Calculated properties

| Compound | System | Method | Remark | Result |
|---|---|---|---|---|
| aqueous cleavage of the Ge-O bond of Ge(GeH3)(OH)2-OGeH3 (a cluster model of germanium's native oxide) by water | 3 additional explicit water molecules, pure water, associative mechanism | ωB97M-V/C-PCM//B3LYP-D4 | this method missed its lab check | effective activation Gibbs energy at 25 °C (maximum rise above the lowest preceding minimum, reactants included) 86.5 kJ mol⁻¹; log10 of the per-bond transition state theory rate in s⁻¹ at 25 °C in pure H2O -2.4 |
| W-O bond breaking by H3PO4(aq) in WO3 modeled as a WO2(OH)-OWO2OH cluster | 1 further explicit water, etchant at 1 mol/L, an alternative to the lowest path found, a path on which the metal first binds the new group | PBE0-D3(BJ)/SMD//B3LYP-D4 | this method missed its lab check; the metal has fewer neighbors than in many solids, so may react far more easily than its film; the metal may hold too few waters; ωB97M-V's barriers on metals are below measured ones; forms with a further bridge, which can be much lower, were left out | effective activation Gibbs energy at 25 °C (maximum rise above the lowest preceding minimum, reactants included) 42.4 kJ mol⁻¹ |
| Si-H bond breaking of Si(GeH3)3-H, modeling SiGe, by water with the help of NH3 in aqueous medium | 3 added explicit waters, c(etchant) = 1 mol/L, along the associative path | LC-ωPBE-D3(BJ)/SMD//B3LYP-D4 | this method missed its lab check | effective activation Gibbs energy at 25 °C (maximum rise above the lowest preceding minimum, reactants included) 105.9 kJ mol⁻¹; lg(k/s⁻¹) per bond from Eyring theory at 25 °C and c(etchant) = 1 mol/L -5.8 |
| aqueous-phase hydrolysis of the Si–C linkage in Si(OH)F2-CH3, a cluster mimicking a low-dielectric-constant organosilicate, with the assistance of NH3 | 3 added explicit waters, c(etchant) = 1 mol/L, along the associative path | PBE0-D3(BJ)/SMD//B3LYP-D4 | this method missed its lab check | effective activation Gibbs energy at 25 °C (maximum rise above the lowest preceding minimum, reactants included) 143.6 kJ mol⁻¹; lg(k/s⁻¹) per bond from Eyring theory at 25 °C and c(etchant) = 1 mol/L -12.4 |